harmonic transition-state theory on optB88-vdW//rev-vdW-DF2 predicts that MoO2Cl2(a) → MoO2Cl(a) + Cl(a) on the Mo(110) surface with a preadsorbed silicon density of 10.7 atoms/nm² (supercell area of 1.12 nm²) (remark: the same calculation in rev-vdW-DF2 missed its lab check on clean surfaces' barriers; may be too fast, as any rise to the separated fragments isn't counted) has a common logarithm of the reaction probability per molecule striking the surface from the gas at 300 °C of 0.0.